Calculated properties

DFT (LDA) run on 2L WS₂ (R-type, midpoint of the AbA BcB → AbA CaC path), under a vertical pressure of 2 GPa, sites lettered from the bottom, anions in capitals (remark: not checked against measurements) finished: energy (enthalpy) relative to AbA BcB stacking = 31.50 meV per unit cell, interlayer spacing between the facing atomic planes = 2.869 Å
DFT (LDA) run on a parallel bilayer of WSe2 midway between AbA BcB and AbA CaC stacking, under a vertical pressure of 4 GPa, sites lettered from the bottom, anions in capitals (remark: not checked against measurements) finished: energy (enthalpy) relative to AbA BcB stacking = 47.13 meV per unit cell, interlayer spacing between the facing atomic planes = 2.876 Å
optB86b-vdW run on a parallel bilayer of MoS2 in AbA AbA stacking, under a vertical pressure of 8 GPa, sites lettered from the bottom, anions in capitals (remark: not checked against measurements; sensitive to the choice of valence shells) finished: energy (enthalpy) relative to AbA BcB stacking = 320.08 meV per unit cell, interlayer spacing between the facing atomic planes = 3.121 Å
HSE06-D3(BJ) on r2SCAN+rVV10 geometries run on parallel bilayer of H-MoTe2 in AbA AbA stacking, under a vertical pressure of 8 GPa, sites lettered from the bottom, anions in capitals (remark: not checked against measurements; sensitive to the layer spacing, which this method didn't relax) finished: energy (enthalpy) relative to AbA BcB stacking = 608.69 meV per unit cell